First-principles data

formula	system	method	remark	vertical ionization potential [eV]	adiabatic ionisation energy [eV]	VEA [eV]	EA (adiabatic) [eV]	anion vertical detachment energy [eV]
gaseous IF3	name: iodine trifluoride	PBE0-D3(BJ)//ωB97X-D3(BJ)	not checked against measurements	11.15	11.00	1.41	2.75	4.00